DFT results

compound & space group & case & theory & remark & result \\
\hline
CaHgI2 & R-3m & (11-20) surface, 11.0 Å film & HSEsol & - & calculated band gap 3.88 eV \\
ScTe(11-20) surface & P6$_{3}$/mmc & 4.1-Å-thick slab & HSE & doubtful: it includes the strain energy of another functional's geometry & surface energy 0.41 J/m2 \\
wurtzite MnSe(10-10) surface & - & 10.8-Å-thick slab & HSE & not the ground state & mean distance to the nearest neighbour 2.518 Å; distance between the film's outermost nuclei 8.885 Å; shortest distance between two atoms 2.444 Å \\
FeLa(11-20) surface & R-3m & 5.9-Å-thick slab & r²SCAN & - & density of states within about 0.2 eV of the Fermi level 0.904 states/eV per atom; spin polarisation near the Fermi level -19.93 %; largest spin moment on one atom 2.683 μB \\
Al$_{4}$NiRh$_{2}$Ru(110) surface & P4mm & 6.3-Å-thick slab & r²SCAN & - & work function 4.82 eV \\
CoGeMg(100) surface & P4/nmm & 9.6-Å-thick slab & HISS & doubtful: it includes the strain energy of another functional's geometry & surface energy 1.73 J/m2 \\
AsAuO$_{3}$ & C2/m & - & HSE & - & calculated widest gap near the Fermi level 0.394 eV; calculated gap between filled and empty levels 0.394 eV \\
AlPd$_{2}$Y$_{2}$ & P4/mbm & neutral Pd vacancy, supercell size: 30 atoms & r²SCAN+SOC & - & density of states within about 0.4 eV of the Fermi level 0.605 states/eV per atom \\
HfNb$_{2}$S$_{8}$Ta & - & Te substitutional on S (next to 2 Nb and 1 Ta) in a sheet, 1 out of 24 & r²SCAN & doubtful & work function 5.48 eV \\
AlGe$_{2}$InSr(11-20) surface & P3m1 & 8.7-Å-thick slab & HSE12s & - & electron affinity 3.41 eV \\
Sr4S3 & R-3m & (10-11) surface, 3.6 Å film & GGA-PBEsol & - & work function 2.64 eV \\
Au$_{2}$S$_{4}$SnSr & I222 & - & HSE & - & energy of formation -0.77 eV/atom \\